First-principles data

Q: What does PET-OMat-S (machine-learned potential) give for rhombohedral Co3PtSi4 in R3?
A: The minimum optical phonon frequency ω_min at the Γ point (imaginary modes negative) is 100.0 1/cm.

Q: What does PET-OMAD-S (machine-learned potential) give for cubic K2TaAsO6 in Fm-3m?
A: The minimum optical phonon frequency ω_min at the Γ point (imaginary modes negative) is 179.4 1/cm.

Task: estimate the MACE-MPA-0 (machine-learned potential) result for trigonal CrFeAs2 in P-3m1 (remark: doubtful: it relaxed to a cell whose proportions differ from the given one's by over 8%).
Answer: minimum optical phonon frequency ω_min at the Γ point (imaginary modes negative) 150.7 1/cm

Task: estimate the SevenNet-l3i5 (machine-learned potential) result for rhombohedral LaLuAl2O6 in R32.
Answer: minimum optical phonon frequency ω_min at the Γ point (imaginary modes negative) -120.8 1/cm

Q: What does PET-MAD-S 1.6 (machine-learned potential) give for tetragonal CdHgTe2 in P-4m2?
A: The minimum optical phonon frequency ω_min at the Γ point (imaginary modes negative) is 19.07 1/cm.

Task: estimate the PBE result for zinc-blende indium antimonide (ε = +2% along [001], all other strain components zero).
Answer: minimum optical phonon frequency ω_min at the Γ point (imaginary modes negative) 158.9 1/cm

Task: estimate the PBEsol result for rhombohedral ScGaN2 in R-3m.
Answer: minimum optical phonon frequency ω_min at the Γ point (imaginary modes negative) 134.1 1/cm

Task: estimate the PET-OMat-S (machine-learned potential) result for hexagonal CsLaHf2Se6 in P-6m2.
Answer: minimum optical phonon frequency ω_min at the Γ point (imaginary modes negative) -97.42 1/cm